| compound | symmetry | system | functional | remark | result |
|---|---|---|---|---|---|
| orthorhombic B4HfZr | Immm | - | DFT (LDA) | doubtful: it includes the strain energy of another functional's geometry | formation energy -1.09 eV atom⁻¹ |
| BiSbSeTe2 | - | freestanding sheet | HSEsol | doubtful | E_vac − E_VBM 5.99 eV |
| Ga3AlN4 | P-43m | neutral Al vacancy, 32-atom cell | DFT (PBE) | - | average nearest-neighbor outward relaxation at the defect site 0.248 Å; maximum change in position of a host atom 0.248 Å |
| monoclinic CdGeI4 | Pm | freestanding sheet, 3 layers | HSE06@PBE | doubtful: the step to a band edge, which was taken from another method's bands, may not hold here | theoretical Eg 2.63 eV |
| orthorhombic PdSi2Ti(100) surface | Pmn2_1 | 5.9 Å film | DFT (PBEsol) | - | D(E) averaged from about 0.2 eV below to about 0.2 eV above EF 0.663 states/eV per atom |
| orthorhombic AlAs2B4Sb3 | Imm2 | - | DFT (PBE) | - | formation energy 0.25 eV atom⁻¹ |
| MoTi | - | slab cut parallel to the (010) plane, about 9 Å thick ({110} on the underlying cubic axes) | DFT (r2SCAN) | - | D(E) averaged from about 0.2 eV below to about 0.2 eV above EF 1.063 states/eV per atom |
| Sn2Si6Ge3C5 | Imm2 | - | DFT (PBE) | - | formation energy 0.50 eV atom⁻¹ |